hydroxylated (0001) surface of α-Al2O3 with a bridging OH density of 15.3 nm⁻², C atom (in C4H10O2Si; bonded to 2 H, O and C; one of 2 alike) of the adsorbed product of the step O-H* + O-Si(OEt)3* → (O)2Si(OEt)2* + EtOH (earlier: Si(OEt)4 binds at O-H and loses OEt as EtOH), coverage 0.73 × 10¹⁴ cm⁻²
functional: HSE06 ΔSCF on r2SCAN+rVV10 geometries
remark: not checked against measurements; the product may have lower forms
core-level C 1s binding-energy shift (relative to C bonded to 2 H, O and C in gaseous Si(OEt)4): -0.87 eV

bare monoclinic ZrO2(-111), C atom (in C4H9O; bonded to O and 3 C) of reacted tBuOH (split into C4H9O (on Zr) and H (on O)), coverage 0.75 per nm²
functional: r2SCAN ΔSCF on r2SCAN+rVV10 geometries
remark: not checked against measurements; other products may be lower
core-level C 1s binding-energy shift (relative to C bonded to O and 3 C in gaseous tBuOH): -0.88 eV
initial-state part of the C 1s shift (relative to C bonded to O and 3 C in gaseous tBuOH): 0.41 eV
final-state (screening) part of the C 1s shift (relative to C bonded to O and 3 C in gaseous tBuOH): -1.29 eV

α-cristobalite SiO2(101) surface with 4.9 single silanol groups per nm², C atom (in C2H6O2Sb; bonded to 2 H, O and C) of the adsorbed product of the step O-Sb(OEt)2* + H2O → O-Sb(OH)(OEt)* + EtOH (earlier: Sb(OEt)3 binds at O-H and loses OEt as EtOH), coverage 0.61 × 10¹⁴ cm⁻²
functional: PBEsol ΔSCF on r2SCAN+rVV10 geometries
remark: not checked against measurements; the product may have lower forms; less sure, as electrons probably drifted into a level that the hole pulls down
core-level C 1s binding-energy shift (relative to C bonded to 2 H, O and C in gaseous Sb(OEt)3): 0.56 eV

bare Si(100), with buckled dimers (p(2×2)), C atom (in C6H18N3Ti; bonded to 3 H and N; C-N 1.48 Å) of the adsorbed product of the step Ti(NMe2)4 → Ti(NMe2)3* + NMe2*, coverage 0.85 per nm²
functional: HSE06 ΔSCF on r2SCAN+rVV10 geometries
remark: not checked against measurements; the product may have lower forms
core-level C 1s binding-energy shift (relative to C bonded to 3 H and N in gaseous Ti(NMe2)4, a mean over 8 such atoms): 0.44 eV